HSE06 gives Hf4CN [Cmmm] a volume of 15.8 A^3/atom.

PBEsol gives cubic CaHfF6 a volume of 19.0 A^3/atom.

r²SCANh gives CsMgZn3As3 [Pmm2] a volume of 24.1 A^3/atom.

AM05 predicts that ordered Hg0.25Mg0.75O [P-4m2] has a volume of 13.2 A^3/atom.